Crystal	System	Functional	Remark	Reaction energy for substituting I for Mo, consuming HI(g) and yielding ½ H2(g) and Mo(s) [eV]	Segregation energy relative to the equivalent site 4.6 Å below the surface (negative if this site is favored) [eV]
iodine replacing one molybdenum atom 2.3 Å below the tetragonal MoSi2(110) surface terminated by molybdenum and silicon	relaxed I position: off-site	BEEF-vdW on rescaled rev-vdW-DF2 geometries	the same calculation in rev-vdW-DF2 missed its lab check on pure metals; a host atom moved far off its site; metastable, as a structure with a displaced host atom lies over 1 eV lower	6.14	-2.15